DFT results

At the PBEsol+DMFT level, LiScPdGe in F-43m, no. 216 shows a maximum PM-phase persistent d-shell moment of 0.000 μB and a max. instantaneous d moment of 0.767 μB.

At the PBEsol+DMFT level, Ni7Si in Fm-3m, no. 225 (ε_[111] = -1.2%, uniaxial) shows a maximum PM-phase persistent d-shell moment of 0.258 μB, a max. instantaneous d moment of 1.042 μB and a mass enhancement factor of 1.836.

According to PBEsol+DMFT, Pt3CuNi4 in Pmm2 has a maximum PM-phase persistent d-shell moment of 0.403 μB, a max. instantaneous d moment of 1.054 μB and a mass enhancement factor of 1.895.

According to PBEsol+DMFT, CoRu2 in Cmcm has a maximum PM-phase persistent d-shell moment of 0.335 μB, a max. instantaneous d moment of 1.574 μB and a mass enhancement factor of 1.413.

At the PBEsol+DMFT level, IrCo2RuSi4 in Pmmm, no. 47 (pressure: 5 GPa) shows a maximum PM-phase persistent d-shell moment of 0.133 μB, a max. instantaneous d moment of 1.380 μB and a mass enhancement factor of 1.184.

At the PBEsol+DMFT level, MoAu5 in P2/m shows a maximum PM-phase persistent d-shell moment of 2.055 μB and a max. instantaneous d moment of 2.672 μB.

At the PBEsol+DMFT level, WPdTe3Se in P3m1 shows a maximum PM-phase persistent d-shell moment of 0.019 μB, a max. instantaneous d moment of 0.895 μB and a mass enhancement factor of 1.013.

According to PBEsol+DMFT, NbS in Fm-3m, no. 225 has a maximum PM-phase persistent d-shell moment of 0.245 μB, a max. instantaneous d moment of 1.773 μB and a mass enhancement factor of 1.205.